{"compound": "SnPt2S2Se4", "space_group": "C2/m", "system": "N substituting for Se (next to 3 Pt), 1 in 12", "method": "rVV10", "density of states within about 0.4 eV of the Fermi level [states/eV per atom]": 0.176}
{"compound": "AgCu", "space_group": "P4mm", "system": "Li substituting for Ag (site 2 of 5), 1 in 20", "method": "r2SCAN+SOC", "density of states within about 0.4 eV of the Fermi level [states/eV per atom]": 0.274}